First-principles data

Calculations on rhombohedral NiPdO2 (R-3m, No. 166) (+0.5% biaxial strain in the (0001) plane) with GGA-PBEsol (remark: without LO-TO splitting) yield a top optical phonon of 624 cm⁻¹.
Calculations on YScAl2N4 (P4mm) with r2SCAN+D3(BJ)-ATM (remark: without LO-TO splitting) yield a top optical phonon of 836 cm⁻¹.
With HSEsol, we obtain for trigonal ordered Nb0.5Ta0.5SiC2 (P3m1, No. 156) (remark: without LO-TO splitting) a top optical phonon of 741 cm⁻¹.
With SevenNet-0 (machine-learned potential), we obtain for Zr4TiVN6 (P3m1) (remark: without LO-TO splitting) a top optical phonon of 511 cm⁻¹.